Relaxed structures from a DFT study of these cases:
- C on Ga's site with added H near the interface of Al2O3 on GaN(0001)
- C on Ga's site near the interface of Al2O3 on GaN(0001)

They can include metastable forms and reference structures, such as a clean host or a free molecule. Learned potentials proposed many of the starting structures, and made any amorphous part.

A periodic cell (Al52CGa74H5N75O79, charge +3, net moment 1 μB), relaxed in r2SCAN:
286
Lattice="11.4785 0 0 -0.4415 11.47 0 -0.3313 -0.3754 23.6772" pbc="T T T"
N 7.854 5.511 0.041
N 0.793 10.102 0.046
N 8.733 2.476 0.106
N 2.523 4.025 0.066
N 10.947 4.803 0.125
N 6.535 0.187 0.221
N 0.331 1.709 0.181
N 4.746 6.277 0.168
N 6.958 8.565 0.151
N 3.902 9.376 0.184
N 1.678 7.08 0.264
N 10.042 7.847 0.307
N 9.149 10.906 0.284
Ga 5.158 1.501 0.65
Ga 2.157 2.216 0.673
Ga 7.348 3.753 0.661
Ga 4.308 4.481 0.737
Ga 2.55 10.645 0.719
Ga 8.291 0.752 0.831
Ga 10.465 3.027 0.752
Ga 1.221 5.253 0.782
Ga 9.566 6.015 0.791
Ga 6.551 6.763 0.763
Ga 3.483 7.586 0.8
Ga 0.338 8.375 0.829
Ga 5.668 9.845 0.806
Ga 10.96 11.361 0.771
Ga 8.674 9.103 0.868
N 5.188 1.467 2.653
N 2.109 2.231 2.656
N 10.493 3.003 2.712
N 7.393 3.752 2.675
N 4.304 4.511 2.713
N 1.223 5.282 2.741
N 6.529 6.806 2.736
N 2.551 10.65 2.7
N 10.943 11.411 2.73
N 8.28 0.718 2.767
N 9.606 6.034 2.756
N 3.441 7.58 2.751
N 0.352 8.356 2.802
N 8.714 9.113 2.803
N 5.65 9.876 2.755
Ga 6.502 0.209 3.344
Ga 3.436 0.975 3.303
Ga 0.35 1.742 3.319
Ga 5.639 3.238 3.313
Ga 2.549 3.998 3.342
Ga 4.766 6.288 3.344
Ga 1.691 7.048 3.346
Ga 10.029 7.819 3.339
Ga 3.877 9.374 3.338
Ga 0.802 10.173 3.331
Ga 8.721 2.508 3.351
Ga 10.937 4.772 3.37
Ga 7.834 5.516 3.35
Ga 6.948 8.587 3.389
Ga 9.162 10.91 3.361
N 6.509 0.202 5.308
N 3.421 0.978 5.276
N 0.343 1.746 5.286
N 8.738 2.492 5.323
N 5.642 3.25 5.289
N 2.534 4.019 5.321
N 10.941 4.784 5.343
N 7.855 5.542 5.319
N 4.758 6.312 5.315
N 6.97 8.605 5.348
N 3.871 9.367 5.305
N 0.782 10.174 5.336
N 9.164 10.901 5.322
N 1.668 7.069 5.356
N 10.056 7.836 5.353
Ga 0.35 8.376 5.652
Ga 11.351 -0.013 5.897
Ga 8.274 0.708 5.939
Ga 5.186 1.475 5.921
Ga 2.098 2.232 5.943
Ga 7.404 3.758 5.935
Ga 4.315 4.519 5.912
Ga 6.532 6.813 5.939
Ga 3.447 7.588 5.939
Ga 5.639 9.891 5.933
Ga 2.567 10.665 5.888
Ga 10.498 2.998 5.96
Ga 1.216 5.278 5.979
Ga 9.61 6.04 5.959
Ga 8.734 9.125 5.958
N 2.767 10.715 7.816
N 11.311 0.042 7.854
N 8.286 0.681 7.906
N 5.178 1.469 7.88
N 2.083 2.227 7.924
N 10.508 2.996 7.938
N 7.416 3.754 7.896
N 4.31 4.526 7.868
N 9.625 6.055 7.93
N 6.552 6.828 7.898
N 3.428 7.576 7.908
N 8.78 9.105 7.93
N 5.646 9.891 7.896
N 1.203 5.296 7.972
H 0.136 10.868 8.095
N 0.441 8.546 8.366
Ga 6.505 0.218 8.545
Ga 8.731 2.464 8.533
Ga 5.636 3.251 8.495
Ga 2.581 3.988 8.542
Ga 4.796 6.295 8.494
Ga 6.97 8.624 8.522
Ga 3.903 9.342 8.539
Ga 3.425 1 8.576
Ga 0.338 1.742 8.619
Ga 10.897 4.765 8.608
Ga 7.832 5.526 8.562
Ga 9.165 10.899 8.571
Ga 1.802 6.959 8.678
Ga 9.918 7.769 8.684
C 0.669 9.295 9.32
N 5.62 3.242 10.419
N 4.777 6.314 10.416
N 0.826 9.882 10.392
N 6.473 0.243 10.495
N 3.385 0.914 10.518
N 8.735 2.438 10.471
N 2.607 3.948 10.503
N 7.796 5.517 10.524
N 6.989 8.663 10.455
N 3.856 9.344 10.468
N 9.216 10.861 10.515
N 0.338 1.617 10.617
N 10.872 4.734 10.581
N 1.709 6.975 10.637
N 10.034 7.716 10.605
Ga 7.376 3.697 11.05
Ga 4.384 4.546 11.084
Ga 1.232 5.136 11.071
Ga 6.505 6.862 11.098
Ga 3.514 7.57 11.142
Ga 5.647 9.921 11.091
Ga 8.251 0.674 11.18
Ga 5.149 1.523 11.174
Ga 2.122 2.194 11.215
Ga 10.451 2.923 11.168
Ga 8.744 9.11 11.159
Ga 2.675 10.63 11.208
Ga 9.486 5.949 11.339
Ga 11.283 -0.1 11.367
Ga 0.256 7.939 11.448
H 8.342 0.543 12.706
O 6.588 7.406 12.844
O 4.743 1.924 12.937
O 7.304 3.316 12.857
O 4.806 4.771 12.911
O 1.102 4.986 12.885
O 3.899 7.516 12.917
O 5.289 10.029 12.882
O 1.82 2.402 13.027
O 9.089 8.93 12.955
O -0.197 10.618 12.986
O 2.526 10.774 13.035
O 10.381 2.968 13.084
O 9.028 6.104 13.166
O 0.23 7.757 13.271
Al 8.133 7.649 13.718
Al 5.602 3.28 13.759
Al 0.499 3.535 13.829
Al 5.296 8.422 13.845
Al 8.7 2.892 13.91
Al 4.086 6.061 13.927
Al 4.113 10.944 13.989
Al 0.875 6.29 14.07
Al 10.548 9.148 14.16
Al 1.127 11.101 14.297
Al 2.879 2.348 14.484
O 8.656 1.308 14.737
O 2.502 6.133 14.766
O -0.284 5.136 14.861
O 6.964 8.641 14.865
O 5.558 0.492 15.02
O 4.138 3.555 14.98
Al 9.349 5.715 14.963
O 4.244 9.451 14.989
O 3.094 0.649 15.117
O 0.412 0.749 15.136
O 5.103 6.877 15.076
O 9.644 7.621 15.114
O 6.675 2.97 15.213
O 8.958 4.009 15.193
O 0.68 9.585 15.206
O 9.44 10.251 15.218
O 1.413 3.076 15.341
Al 10.143 0.509 15.39
Al 7.047 1.173 15.611
O 7.539 5.958 15.659
Al 7.957 9.654 15.963
Al 6.508 7.331 16.158
Al 7.447 4.225 16.296
Al 4.545 0.842 16.527
Al 2.481 6.511 16.498
Al 0.651 1.992 16.642
O 7.273 11.112 16.579
Al 4.325 3.948 16.717
Al -0.123 5.111 16.671
O 0.754 6.615 16.699
Al 4.088 9.184 16.686
O 10.345 1.512 16.814
O 2.624 8.226 16.835
Al 0.966 9.016 16.873
O 9.752 5.831 16.957
Al 9.6 7.611 17.064
O 7.959 8.28 17.092
O 6.17 1.462 17.222
O 3.804 2.346 17.259
O 5.905 4.525 17.347
O 3.199 5.193 17.409
O 5.334 8.07 17.365
O 10.748 8.908 17.429
O 0.095 3.604 17.509
O 3.996 10.772 17.48
O 8.503 3.834 17.772
Al 9.538 2.462 18.035
Al 7.149 0.378 18.105
O 1.531 1.38 18.096
O 1.539 9.83 18.448
Al 9.051 5.362 18.711
O 8.505 1.192 18.765
Al 3.292 2.313 18.96
O 9.68 7.215 18.996
Al 5.068 7.686 19.08
Al 10.282 9.341 19.11
Al 1.545 -0.035 19.185
Al 5.878 4.643 19.184
O 5.914 10.801 19.269
O -0.623 11.046 19.293
Al 0.316 3.489 19.39
O 2.142 3.67 19.377
O 10.706 4.974 19.44
Al 2.917 5.324 19.375
O 4.634 6.016 19.403
O 1.642 6.646 19.397
O 3.74 8.822 19.434
O 8.69 10.134 19.367
Al 4.104 10.66 19.387
O 10.572 2.218 19.482
O 3.392 0.601 19.604
Al 1.933 8.449 19.644
Al 9.876 0.521 19.692
O 4.803 3.27 19.65
O 7.518 5.215 19.699
Al -0.217 6.681 19.833
O 6.502 8.098 19.943
Al 7.122 9.688 19.872
O 0.098 8.511 20.08
O 1.582 -0.29 21.13
O 6.724 2.087 21.338
O 0.524 3.636 21.313
O 3.027 5.166 21.296
O 3.977 10.628 21.334
O 9.331 0.648 21.419
Al 5.233 2.945 21.537
O 5.792 4.776 21.528
O 2.029 8.635 21.471
O 3.406 2.296 21.551
O 8.953 3.87 21.576
Al 7.59 5.141 21.638
O 10.775 6.329 21.567
O 7.243 9.764 21.643
Al 3.159 0.467 21.665
O 8.019 6.926 21.733
O 4.827 7.647 21.741
Al 2.231 3.656 21.842
O 10.029 9.274 21.758
Al 0.472 9.594 21.763
Al 8.339 2.145 21.89
Al 10.597 4.529 21.917
Al 6.628 8.076 21.884
Al 4.47 5.904 21.979
Al 3.657 9.004 21.999
Al 8.763 10.491 22.138
Al 9.622 7.539 22.15
H -0.027 1.317 22.836
H 6.239 -0.219 22.877
H 1.338 6.739 22.92
N 3.088 0.528 23.645
N 5.257 2.881 23.649

A periodic cell (Al52CGa74H5N75O79, charge +3, net moment 1 μB), relaxed in r2SCAN:
286
Lattice="11.4785 0 0 -0.4415 11.47 0 -0.3313 -0.3754 23.6772" pbc="T T T"
N 7.845 5.5 0.041
N 0.784 10.092 0.045
N 8.724 2.464 0.107
N 2.514 4.01 0.077
N 10.939 4.791 0.126
N 6.521 0.174 0.231
N 0.322 1.695 0.189
N 4.736 6.265 0.17
N 6.946 8.556 0.154
N 3.889 9.366 0.197
N 1.671 7.064 0.254
N 10.03 7.835 0.294
N 9.14 10.895 0.286
Ga 5.146 1.489 0.658
Ga 2.145 2.202 0.682
Ga 7.339 3.742 0.662
Ga 4.299 4.47 0.742
Ga 2.532 10.63 0.734
Ga 8.281 0.74 0.831
Ga 10.456 3.016 0.754
Ga 1.21 5.243 0.788
Ga 9.558 6.006 0.791
Ga 6.541 6.751 0.764
Ga 3.469 7.571 0.805
Ga 0.327 8.356 0.817
Ga 5.657 9.831 0.816
Ga 10.95 11.345 0.779
Ga 8.667 9.087 0.869
N 5.166 1.448 2.668
N 2.096 2.211 2.669
N 10.48 2.983 2.713
N 7.377 3.734 2.676
N 4.29 4.494 2.717
N 1.211 5.266 2.741
N 6.512 6.79 2.735
N 2.52 10.625 2.734
N 10.927 11.387 2.737
N 8.26 0.703 2.767
N 9.592 6.017 2.75
N 3.423 7.564 2.758
N 0.334 8.328 2.767
N 8.699 9.093 2.799
N 5.63 9.86 2.768
Ga 6.488 0.193 3.349
Ga 3.415 0.955 3.305
Ga 0.333 1.718 3.324
Ga 8.707 2.493 3.35
Ga 5.625 3.222 3.318
Ga 2.533 3.985 3.345
Ga 7.822 5.502 3.346
Ga 4.75 6.272 3.345
Ga 3.861 9.349 3.337
Ga 0.752 10.112 3.347
Ga 10.923 4.757 3.368
Ga 1.659 7.041 3.368
Ga 10.029 7.802 3.358
Ga 6.938 8.568 3.389
Ga 9.14 10.89 3.356
N 6.489 0.185 5.315
N 3.397 0.937 5.327
N 0.328 1.72 5.293
N 8.722 2.475 5.322
N 5.623 3.221 5.297
N 2.524 3.985 5.323
N 10.925 4.763 5.338
N 7.829 5.521 5.312
N 4.741 6.293 5.316
N 1.652 7.043 5.332
N 10.031 7.812 5.323
N 6.939 8.591 5.348
N 0.728 10.113 5.349
N 9.134 10.885 5.313
N 3.84 9.355 5.35
Ga 2.495 10.621 5.744
Ga 11.321 -0.041 5.89
Ga 8.258 0.694 5.938
Ga 5.175 1.452 5.932
Ga 7.39 3.742 5.933
Ga 4.301 4.5 5.911
Ga 9.588 6.028 5.947
Ga 6.514 6.795 5.938
Ga 3.413 7.55 5.94
Ga 0.315 8.31 5.918
Ga 8.721 9.097 5.942
Ga 5.625 9.879 5.94
Ga 2.072 2.215 5.955
Ga 10.484 2.982 5.957
Ga 1.206 5.262 5.968
N 11.256 0.017 7.842
N 8.253 0.684 7.906
N 5.156 1.437 7.896
N 2.08 2.196 7.939
N 10.506 2.97 7.934
N 7.406 3.742 7.894
N 4.306 4.502 7.868
N 9.591 6.026 7.916
N 6.53 6.818 7.896
N 3.421 7.561 7.911
N 0.285 8.095 7.856
N 8.752 9.1 7.912
N 5.618 9.894 7.905
N 1.209 5.257 7.962
H -0.033 10.737 8.096
N 2.358 10.553 8.197
Ga 8.727 2.462 8.531
Ga 5.642 3.246 8.499
Ga 2.568 3.994 8.541
Ga 4.778 6.272 8.493
Ga 6.981 8.608 8.513
Ga 6.502 0.211 8.57
Ga 0.325 1.709 8.619
Ga 10.89 4.761 8.579
Ga 7.828 5.527 8.553
Ga 1.698 7.027 8.598
Ga 10.012 7.791 8.591
Ga 3.983 9.241 8.6
Ga 9.119 10.888 8.557
Ga 3.452 1.087 8.65
C 1.596 10.296 9.151
N 1.017 10.127 10.216
N 5.648 3.263 10.423
N 4.786 6.322 10.416
N 7.018 8.667 10.447
N 6.509 0.252 10.518
N 8.755 2.455 10.472
N 2.619 3.97 10.503
N 7.815 5.537 10.518
N 10.073 7.76 10.546
N 3.921 9.354 10.51
N 9.246 10.876 10.501
N 3.449 0.959 10.568
N 0.364 1.644 10.616
N 10.885 4.758 10.56
N 1.717 7.032 10.583
Ga 1.24 5.177 11.035
Ga 7.405 3.724 11.056
Ga 4.398 4.557 11.087
Ga 6.518 6.87 11.088
Ga 3.517 7.57 11.143
Ga 8.783 9.117 11.123
Ga 5.713 9.924 11.119
Ga 8.297 0.689 11.185
Ga 5.216 1.556 11.207
Ga 2.141 2.227 11.236
Ga 10.472 2.95 11.159
Ga -0.146 -0.089 11.325
Ga 9.511 5.989 11.308
Ga 2.802 10.675 11.306
Ga 0.275 7.975 11.365
H 8.387 0.56 12.71
O 6.589 7.415 12.834
O 7.322 3.338 12.862
O 4.809 4.78 12.915
O 1.121 5.004 12.855
O 3.89 7.515 12.922
O 9.1 8.937 12.927
O 5.312 10.032 12.901
O -0.136 10.599 12.93
O 4.793 1.933 12.959
O 1.847 2.425 13.046
O 10.401 2.988 13.076
O 9.04 6.122 13.143
O 2.575 10.788 13.097
O 0.242 7.776 13.209
Al 8.14 7.663 13.696
Al 5.618 3.304 13.772
Al 0.513 3.562 13.823
Al 8.724 2.904 13.902
Al 4.074 6.059 13.938
Al 5.304 8.407 13.851
Al 0.88 6.314 14.022
Al 4.162 10.935 14.026
Al 10.563 9.146 14.125
Al 1.141 11.111 14.306
Al 2.877 2.371 14.527
O 8.661 1.325 14.737
O -0.268 5.168 14.844
O 2.484 6.152 14.773
Al 9.357 5.73 14.944
O 6.976 8.641 14.856
O 5.57 0.502 15.045
O 4.14 3.586 14.99
O 4.27 9.442 15.008
O 0.407 0.758 15.104
O 5.111 6.875 15.071
O 9.663 7.629 15.097
O 3.09 0.678 15.161
O 6.679 2.985 15.228
O 8.978 4.02 15.186
O 0.685 9.591 15.197
O 9.446 10.254 15.183
Al 10.142 0.509 15.379
O 1.4 3.096 15.353
Al 7.058 1.191 15.626
O 7.546 5.961 15.642
Al 7.971 9.658 15.951
Al 6.518 7.333 16.154
Al 7.465 4.237 16.299
Al 4.549 0.85 16.546
Al 2.46 6.509 16.511
Al 0.645 1.986 16.64
O 7.294 11.12 16.578
Al 4.342 3.966 16.729
Al -0.133 5.101 16.663
Al 4.089 9.177 16.703
O 10.352 1.482 16.818
O 0.747 6.592 16.768
O 2.614 8.229 16.828
O 9.745 5.834 16.944
Al 0.967 9.039 16.874
Al 9.614 7.614 17.055
O 7.971 8.282 17.079
O 6.18 1.463 17.237
O 3.817 2.362 17.265
O 5.921 4.539 17.358
O 3.21 5.204 17.414
O 5.339 8.06 17.367
O 10.748 8.922 17.422
O 0.055 3.585 17.505
O 4 10.772 17.486
O 8.516 3.832 17.769
Al 9.566 2.467 18.031
Al 7.166 0.377 18.111
O 1.537 1.373 18.083
O 1.543 9.835 18.449
Al 9.054 5.364 18.707
O 8.518 1.202 18.767
Al 3.296 2.317 18.963
O 9.686 7.218 18.987
Al 5.068 7.681 19.083
Al 10.279 9.34 19.109
Al 1.545 -0.032 19.186
Al 5.883 4.643 19.197
O 5.919 10.803 19.271
O -0.623 11.043 19.296
Al 0.316 3.492 19.395
O 2.137 3.67 19.362
O 10.71 4.975 19.432
Al 2.919 5.322 19.382
O 4.636 6.014 19.418
O 1.653 6.646 19.416
O 3.742 8.823 19.426
O 8.687 10.133 19.366
Al 4.107 10.662 19.392
O 10.586 2.211 19.49
O 3.393 0.603 19.605
Al 1.935 8.45 19.646
Al 9.88 0.522 19.696
O 4.8 3.271 19.656
O 7.525 5.212 19.702
Al -0.211 6.679 19.827
O 6.499 8.096 19.947
Al 7.121 9.686 19.877
O 0.1 8.51 20.075
O 1.578 -0.289 21.132
O 6.718 2.081 21.341
O 0.525 3.64 21.313
O 3.026 5.151 21.302
O 3.974 10.624 21.34
O 9.329 0.643 21.421
Al 5.228 2.939 21.542
O 5.791 4.77 21.528
O 2.027 8.639 21.471
O 3.399 2.289 21.557
O 8.951 3.862 21.577
Al 7.589 5.134 21.643
O 10.769 6.323 21.559
O 7.239 9.759 21.647
Al 3.154 0.461 21.672
O 8.01 6.921 21.733
O 4.818 7.645 21.746
O 10.025 9.269 21.753
Al 0.467 9.592 21.762
Al 8.334 2.138 21.892
Al 2.226 3.648 21.858
Al 10.594 4.524 21.921
Al 6.621 8.071 21.888
Al 4.467 5.898 21.98
Al 3.651 9.002 22.012
Al 9.615 7.532 22.142
Al 8.76 10.485 22.14
H -0.033 1.3 22.844
H 6.221 -0.234 22.886
H 1.34 6.715 22.91
N 3.077 0.513 23.658
N 5.248 2.868 23.654

A periodic cell (Al52CGa74H5N75O79, charge +3, net moment 1 μB), relaxed in r2SCAN:
286
Lattice="11.4785 0 0 -0.4415 11.47 0 -0.3313 -0.3754 23.6772" pbc="T T T"
N 7.855 5.502 0.042
N 0.791 10.093 0.044
N 8.733 2.466 0.105
N 2.524 4.012 0.07
N 10.946 4.794 0.116
N 6.533 0.178 0.223
N 0.33 1.7 0.175
N 4.748 6.265 0.165
N 6.959 8.556 0.151
N 3.903 9.368 0.187
N 1.68 7.066 0.251
N 10.039 7.838 0.299
N 9.144 10.896 0.28
Ga 5.157 1.491 0.647
Ga 2.153 2.204 0.67
Ga 10.465 3.019 0.744
Ga 7.348 3.743 0.656
Ga 4.308 4.47 0.732
Ga 2.546 10.633 0.714
Ga 8.291 0.743 0.828
Ga 1.218 5.242 0.773
Ga 9.568 6.005 0.783
Ga 6.553 6.753 0.756
Ga 3.483 7.572 0.788
Ga 0.337 8.358 0.81
Ga 5.67 9.834 0.802
Ga 10.954 11.353 0.759
Ga 8.676 9.093 0.865
N 5.183 1.45 2.658
N 2.103 2.213 2.66
N 10.492 2.987 2.709
N 7.39 3.736 2.674
N 4.303 4.492 2.711
N 1.223 5.265 2.733
N 9.606 6.02 2.749
N 6.53 6.792 2.731
N 3.442 7.56 2.743
N 2.543 10.63 2.712
N 10.934 11.399 2.717
N 8.275 0.704 2.767
N 0.351 8.332 2.775
N 8.716 9.101 2.803
N 5.651 9.862 2.755
Ga 6.501 0.194 3.342
Ga 3.431 0.962 3.286
Ga 0.342 1.721 3.322
Ga 8.72 2.495 3.346
Ga 5.639 3.221 3.311
Ga 2.546 3.983 3.335
Ga 7.836 5.5 3.34
Ga 4.769 6.268 3.332
Ga 1.687 7.034 3.339
Ga 10.036 7.804 3.335
Ga 3.882 9.347 3.313
Ga 0.772 10.14 3.305
Ga 10.936 4.757 3.361
Ga 6.952 8.57 3.382
Ga 9.16 10.899 3.36
N 6.502 0.184 5.309
N 3.411 0.95 5.299
N 0.334 1.718 5.296
N 8.734 2.477 5.317
N 5.637 3.219 5.292
N 2.534 3.989 5.316
N 10.941 4.766 5.333
N 7.854 5.522 5.31
N 4.766 6.283 5.304
N 1.677 7.044 5.332
N 10.055 7.82 5.339
N 6.965 8.591 5.344
N 3.869 9.342 5.311
N 0.755 10.141 5.296
N 9.162 10.893 5.324
Ga 0.348 8.334 5.724
Ga 2.543 10.629 5.715
Ga 11.349 -0.042 5.925
Ga 8.269 0.698 5.939
Ga 5.182 1.45 5.926
Ga 2.081 2.214 5.945
Ga 7.402 3.742 5.93
Ga 4.314 4.494 5.906
Ga 9.609 6.026 5.945
Ga 6.537 6.793 5.931
Ga 3.454 7.546 5.926
Ga 8.736 9.113 5.942
Ga 5.641 9.876 5.927
Ga 10.492 2.984 5.959
Ga 1.218 5.258 5.962
N 11.264 0.044 7.889
N 8.246 0.686 7.902
N 5.123 1.412 7.889
N 2.067 2.191 7.925
N 10.498 2.998 7.931
N 7.406 3.742 7.889
N 4.31 4.489 7.86
N 9.635 6.063 7.911
N 6.565 6.813 7.886
N 3.477 7.525 7.896
N 8.779 9.115 7.911
N 5.628 9.883 7.891
N 2.327 10.361 7.921
N 1.211 5.275 7.951
N 0.645 8.563 7.955
C 1.438 9.507 8.001
H -0.012 10.857 8.311
Ga 8.724 2.462 8.54
Ga 5.637 3.225 8.499
Ga 2.575 3.98 8.548
Ga 4.825 6.244 8.496
Ga 6.981 8.608 8.517
Ga 6.491 0.207 8.569
Ga 0.309 1.746 8.647
Ga 10.898 4.768 8.602
Ga 7.845 5.515 8.56
Ga 4.005 9.218 8.61
Ga 9.117 10.913 8.592
Ga 3.412 1.077 8.666
Ga 1.825 6.934 8.66
Ga 9.895 7.78 8.677
N 5.63 3.24 10.415
N 4.793 6.309 10.411
N 7.002 8.662 10.441
N 6.476 0.242 10.504
N 8.737 2.448 10.473
N 2.602 3.959 10.502
N 7.826 5.528 10.515
N 3.862 9.361 10.493
N 9.202 10.891 10.523
N 3.386 0.901 10.551
N 0.337 1.65 10.622
N 10.878 4.748 10.564
N 1.71 7.011 10.582
N 10.081 7.754 10.557
N 0.795 9.991 10.917
Ga 1.224 5.184 11.049
Ga 7.389 3.714 11.056
Ga 4.386 4.541 11.086
Ga 6.525 6.857 11.091
Ga 3.513 7.564 11.137
Ga 8.771 9.126 11.138
Ga 5.662 9.918 11.094
Ga 8.263 0.683 11.195
Ga 5.16 1.52 11.193
Ga 2.111 2.209 11.245
Ga 10.456 2.937 11.171
Ga -0.117 -0.147 11.306
Ga 9.532 5.996 11.32
Ga 0.336 8.175 11.349
Ga 2.576 10.598 11.283
H 8.295 0.581 12.722
O 6.616 7.391 12.835
O 4.775 1.957 12.931
O 7.313 3.356 12.864
O 4.795 4.781 12.905
O 1.109 5.015 12.862
O 3.903 7.499 12.912
O 9.108 8.947 12.934
O 5.357 9.982 12.889
O 1.827 2.44 13.059
O 10.381 3 13.082
O 9.052 6.119 13.147
O -0.204 10.704 13.074
O 2.607 10.84 13.132
O 0.231 7.805 13.207
Al 8.164 7.664 13.701
Al 5.604 3.308 13.759
Al 0.489 3.583 13.828
Al 5.329 8.366 13.843
Al 8.707 2.902 13.909
Al 4.054 6.045 13.943
Al 0.857 6.346 14.004
Al 4.207 10.872 13.974
Al 10.585 9.17 14.138
Al 1.169 11.152 14.359
Al 2.841 2.406 14.551
O 8.649 1.318 14.741
O -0.281 5.19 14.843
O 2.462 6.175 14.771
O 6.985 8.62 14.86
O 5.531 0.496 15.011
O 4.124 3.613 14.989
Al 9.353 5.724 14.951
O 4.292 9.411 14.996
O 5.115 6.849 15.065
O 9.66 7.626 15.106
O 3.03 0.747 15.24
O 0.404 0.78 15.163
O 6.666 2.98 15.217
O 8.977 4.01 15.197
O 0.709 9.615 15.231
O 9.447 10.25 15.214
Al 10.135 0.51 15.391
O 1.365 3.137 15.368
Al 7.028 1.175 15.604
O 7.549 5.95 15.649
Al 7.966 9.647 15.959
Al 6.52 7.318 16.154
Al 7.459 4.227 16.298
Al 4.503 0.852 16.518
Al 2.446 6.512 16.514
O 7.258 11.103 16.565
Al 0.628 1.99 16.653
Al 4.337 3.976 16.731
Al -0.133 5.091 16.657
Al 4.091 9.17 16.69
O 10.326 1.482 16.838
O 0.742 6.574 16.807
O 2.612 8.229 16.843
Al 0.976 9.061 16.895
O 9.745 5.827 16.959
Al 9.621 7.61 17.054
O 7.973 8.273 17.09
O 6.151 1.454 17.211
O 3.809 2.379 17.272
O 5.917 4.542 17.359
O 3.211 5.215 17.421
O 5.338 8.052 17.362
O 10.757 8.916 17.434
O 0.037 3.586 17.523
O 3.985 10.767 17.47
O 8.498 3.833 17.779
Al 9.538 2.464 18.043
Al 7.139 0.375 18.092
O 1.52 1.398 18.118
O 1.55 9.847 18.469
Al 9.055 5.363 18.71
O 8.49 1.19 18.767
Al 3.287 2.322 18.963
O 9.693 7.218 18.999
Al 5.071 7.679 19.078
Al 10.276 9.332 19.115
Al 1.536 -0.023 19.201
Al 5.885 4.643 19.194
O 5.906 10.797 19.259
O -0.629 11.04 19.303
Al 0.308 3.477 19.397
O 2.135 3.678 19.376
Al 2.917 5.328 19.381
O 4.638 6.013 19.427
O 1.654 6.649 19.431
O 3.745 8.818 19.434
O 8.684 10.13 19.37
Al 4.095 10.66 19.374
O 10.558 2.209 19.501
O 10.699 4.965 19.469
O 3.392 0.607 19.606
Al 9.863 0.513 19.688
O 4.803 3.273 19.66
O 7.524 5.217 19.706
Al 1.938 8.451 19.652
Al -0.206 6.677 19.831
O 6.502 8.095 19.943
Al 7.112 9.69 19.869
O 0.103 8.514 20.084
O 1.578 -0.283 21.139
O 6.721 2.076 21.345
O 0.525 3.62 21.319
O 3.027 5.156 21.306
O 3.976 10.627 21.333
O 9.325 0.639 21.419
Al 5.232 2.939 21.533
O 5.798 4.768 21.533
O 2.032 8.643 21.477
O 3.406 2.291 21.557
O 8.95 3.862 21.579
Al 7.593 5.135 21.637
O 10.784 6.33 21.57
O 7.233 9.762 21.642
Al 3.162 0.463 21.661
O 8.018 6.921 21.734
O 4.828 7.645 21.747
Al 2.23 3.648 21.845
O 10.025 9.269 21.756
Al 0.469 9.592 21.756
Al 8.338 2.137 21.886
Al 10.597 4.525 21.9
Al 6.628 8.071 21.88
Al 4.474 5.898 21.97
Al 3.661 9.004 21.998
Al 9.622 7.533 22.143
Al 8.756 10.484 22.132
H -0.024 1.312 22.83
H 6.236 -0.227 22.878
H 1.344 6.72 22.907
N 3.088 0.518 23.65
N 5.257 2.87 23.652
